{"compound": "monoclinic Hf2ZrNbO8", "space_group": "P2, monoclinic", "method": "MACE-MPA-0 (machine-learned potential)", "minimum optical phonon frequency ω_min at the Γ point (imaginary modes negative) [cm⁻¹]": 79.54}
{"compound": "Ti3Ru8Al", "space_group": "R3m", "method": "SevenNet-0 (machine-learned potential)", "minimum optical phonon frequency ω_min at the Γ point (imaginary modes negative) [cm⁻¹]": -72.99}
{"compound": "rutile magnesium fluoride", "system": "-4.5% uniaxial strain along [100], other dimensions held", "method": "WC", "minimum optical phonon frequency ω_min at the Γ point (imaginary modes negative) [cm⁻¹]": 101.5}
{"compound": "hexagonal germanium carbide (GeC)", "space_group": "P6_3/mmc, hexagonal", "system": "at 1.5 GPa", "method": "LDA", "minimum optical phonon frequency ω_min at the Γ point (imaginary modes negative) [cm⁻¹]": 28.92}
{"compound": "TiAl3-type TaGa3", "method": "GGA-PBEsol", "minimum optical phonon frequency ω_min at the Γ point (imaginary modes negative) [cm⁻¹]": 89.04}
{"compound": "AlNbO4", "space_group": "Cmmm", "system": "+1% uniaxial strain along [001]", "method": "LDA", "minimum optical phonon frequency ω_min at the Γ point (imaginary modes negative) [cm⁻¹]": 24.53, "average ε_∞": 5.142, "isotropically averaged refractive index n(λ → ∞)": 2.268}
{"compound": "Sr2TiZrSe6", "space_group": "P4/mmm", "method": "MACE-MPA-0 (machine-learned potential)", "minimum optical phonon frequency ω_min at the Γ point (imaginary modes negative) [cm⁻¹]": -109.4}
{"compound": "trigonal InAlSb2", "space_group": "P3m1, trigonal", "system": "+2% uniaxial strain along [11-20], other dimensions held", "method": "PET-OMAD-S (machine-learned potential)", "minimum optical phonon frequency ω_min at the Γ point (imaginary modes negative) [cm⁻¹]": 39.17}
{"compound": "Zn2SeS", "space_group": "P-4m2", "system": "+2% biaxial strain in the (001) plane, other dimensions held", "method": "CHGNet 0.3.0 (machine-learned potential)", "minimum optical phonon frequency ω_min at the Γ point (imaginary modes negative) [cm⁻¹]": 98.11}
{"compound": "orthorhombic tridymite (silica)", "space_group": "C222_1, orthorhombic", "system": "-1% biaxial strain in the (001) plane", "method": "PET-OMAD-S (machine-learned potential)", "minimum optical phonon frequency ω_min at the Γ point (imaginary modes negative) [cm⁻¹]": 39.92}
{"compound": "L12 Ni3Fe", "space_group": "Pm-3m, cubic", "system": "at 5 GPa", "method": "EAM (force field)", "minimum optical phonon frequency ω_min at the Γ point (imaginary modes negative) [cm⁻¹]": 302.3}
{"compound": "SnSSe", "space_group": "P2/m", "system": "+3% uniaxial strain along [001]", "method": "PBE+D3(BJ)", "remark": "doubtful: the pseudopotential, basis or grid may have caused an error", "minimum optical phonon frequency ω_min at the Γ point (imaginary modes negative) [cm⁻¹]": 65.77}
{"compound": "BN", "system": "sheet", "method": "MS2", "minimum optical phonon frequency ω_min at the Γ point (imaginary modes negative) [cm⁻¹]": 811.2}
{"compound": "ruthenium (Ru)", "system": "+1.5% biaxial strain in the (10-10) plane", "method": "GFN1-xTB (tight binding)", "minimum optical phonon frequency ω_min at the Γ point (imaginary modes negative) [cm⁻¹]": 142.5}
{"compound": "NaCl-type tin antimonide", "system": "-0.5% uniaxial strain along [001]", "method": "MACE-MPA-0 (machine-learned potential)", "minimum optical phonon frequency ω_min at the Γ point (imaginary modes negative) [cm⁻¹]": 52.87}
{"compound": "orthorhombic Ge3Si5", "space_group": "Cmm2, orthorhombic", "system": "-0.8% uniaxial strain along [010]", "method": "GFN1-xTB (tight binding)", "minimum optical phonon frequency ω_min at the Γ point (imaginary modes negative) [cm⁻¹]": 71.81}
{"compound": "L10 NiCu", "system": "+1.5% biaxial strain in the (100) plane", "method": "PET-OMAD-S (machine-learned potential)", "minimum optical phonon frequency ω_min at the Γ point (imaginary modes negative) [cm⁻¹]": 181.5}
{"compound": "monoclinic GaY2BP4", "space_group": "Pm, monoclinic", "method": "PET-MAD-S 1.6 (machine-learned potential)", "minimum optical phonon frequency ω_min at the Γ point (imaginary modes negative) [cm⁻¹]": 79.05}
{"compound": "gallium selenide (GaSe)", "system": "2D sheet, +3% uniaxial strain in its plane, at right angles to a shortest lattice vector, other dimensions held", "method": "r2SCAN+D3(BJ)-ATM", "minimum optical phonon frequency ω_min at the Γ point (imaginary modes negative) [cm⁻¹]": 57.09}
{"compound": "tetragonal ScAg", "space_group": "P4/nmm, tetragonal", "method": "PET-OMAD-S (machine-learned potential)", "minimum optical phonon frequency ω_min at the Γ point (imaginary modes negative) [cm⁻¹]": 110.3}
{"compound": "TiSiC2", "space_group": "R3m", "system": "+1.6% uniaxial strain along [0001]", "method": "PET-OMAD-S (machine-learned potential)", "minimum optical phonon frequency ω_min at the Γ point (imaginary modes negative) [cm⁻¹]": 160.4}
{"compound": "HfS3", "space_group": "P21/m", "system": "+1.5% biaxial strain in the (001) plane", "method": "PBE+D3(BJ)", "minimum optical phonon frequency ω_min at the Γ point (imaginary modes negative) [cm⁻¹]": 69.95}
{"compound": "monoclinic Zr3Ti2O10", "space_group": "C2/m, monoclinic", "method": "MACE-MPA-0 (machine-learned potential)", "minimum optical phonon frequency ω_min at the Γ point (imaginary modes negative) [cm⁻¹]": -87.36}
{"compound": "tetragonal Ge2ZrTiO6", "space_group": "I4mm, tetragonal", "method": "LDA", "minimum optical phonon frequency ω_min at the Γ point (imaginary modes negative) [cm⁻¹]": -192.4, "average ε_∞": 6.320, "isotropically averaged refractive index n(λ → ∞)": 2.514, "optical anisotropy Δn (n_e − n_o)": -0.054}
{"compound": "rhombohedral GaAl", "space_group": "R-3m, rhombohedral", "method": "PBE+D4", "remark": "doubtful: the k-mesh, or the interpolation on it, may be too coarse", "minimum optical phonon frequency ω_min at the Γ point (imaginary modes negative) [cm⁻¹]": 98.16}
{"compound": "tetragonal Zn4SSeTe2", "space_group": "P-42m, tetragonal", "method": "GGA-PBEsol", "minimum optical phonon frequency ω_min at the Γ point (imaginary modes negative) [cm⁻¹]": 59.29}
{"compound": "hexagonal sodium antimonide", "system": "+1.5% biaxial strain in the (0001) plane, other dimensions held", "method": "PBE+D3(BJ)", "minimum optical phonon frequency ω_min at the Γ point (imaginary modes negative) [cm⁻¹]": 43.44}
{"compound": "TiS2", "space_group": "P-3m1", "system": "+2.4% biaxial strain in the (0001) plane, other dimensions held", "method": "LDA", "minimum optical phonon frequency ω_min at the Γ point (imaginary modes negative) [cm⁻¹]": 164.1}
{"compound": "hexagonal LiBaBi", "space_group": "P-62m, hexagonal", "system": "-1% uniaxial strain along [0001]", "method": "GGA-PBE", "minimum optical phonon frequency ω_min at the Γ point (imaginary modes negative) [cm⁻¹]": 44.47}
{"compound": "rhombohedral SnZrO3", "space_group": "R3m, rhombohedral", "system": "+1% biaxial strain in the (0001) plane, other dimensions held", "method": "GGA-PBEsol", "minimum optical phonon frequency ω_min at the Γ point (imaginary modes negative) [cm⁻¹]": 134.2, "average ε_∞": 5.933, "isotropically averaged refractive index n(λ → ∞)": 2.436, "optical anisotropy Δn (n_e − n_o)": -0.110}
{"compound": "cubic thorium hexaboride (ThB6)", "space_group": "Pm-3m, cubic", "system": "+1.6% biaxial strain in the (001) plane, other dimensions held", "method": "GGA-PBEsol", "minimum optical phonon frequency ω_min at the Γ point (imaginary modes negative) [cm⁻¹]": 162.9}
{"compound": "cubic CaRh2", "space_group": "Fd-3m, cubic", "system": "at 5 GPa", "method": "PET-OMat-S (machine-learned potential)", "minimum optical phonon frequency ω_min at the Γ point (imaginary modes negative) [cm⁻¹]": 79.00}